Calculated properties

- hexagonal Ag3 Nb4 (P6/mmm), on the lattice of Nb4Cu3: r2SCAN density of states within about 0.2 eV of the Fermi level 0.817 states/eV per atom, shear modulus (Hill average) 93.54 GPa, Young's modulus (Hill average) 255.4 GPa, elastic constant C11 479.7 GPa, elastic constant C12 302.3 GPa, elastic constant C13 195.5 GPa